monoclinic SbPO4 [P21/m]
functional: r2SCAN
hole mass in the heaviest direction: 2.42 mₑ
holes' distance to the next band at their edge: 0.04 eV
electrons' least distance to the next band, among the states near their edge: 0.00 eV
holes' least distance to the next band, among the states near their edge: 0.00 eV
distance from the electrons' edge to the other spin's: 0.00 eV
distance from the holes' edge to the other spin's: 0.00 eV

monoclinic TeO2 [P21/c]
functional: r2SCAN
hole mass in the heaviest direction: 3.74 mₑ
holes' distance to the next band at their edge: 0.36 eV
electrons' least distance to the next band, among the states near their edge: 0.42 eV
holes' least distance to the next band, among the states near their edge: 0.18 eV
mean electron mass within the layers in r2SCAN: 0.55 mₑ

orthorhombic SnBa2 [Pnma]
functional: r²SCAN+rVV10
hole mass in the heaviest direction: 1.32 mₑ
holes' distance to the next band at their edge: 0.23 eV
electrons' least distance to the next band, among the states near their edge: 0.50 eV
holes' least distance to the next band, among the states near their edge: 0.06 eV
mean mass of the heavier carrier: 0.39 mₑ
contrast between the electrons' and the holes' directions: 3.2

monoclinic Pb2SiSe4 [P2/c]
functional: r2SCAN
remark: or more
hole mass in the heaviest direction: 50 mₑ